First-principles data

According to r²SCAN+rVV10, a Pca2_1 HfO2 (001) slab in vacuum (6 cation layers) (polar axis c, with 2 × (O added as a peroxide) on each face per 26 Å² cell, faces named by its polarization as cut) (remark: not checked against measurements; the film left that phase as it relaxed, and what it became depends on the search) has a cation interlayer relaxation Δd_3,4 vs. bulk (counted from the P+ surface) of 4.4 %.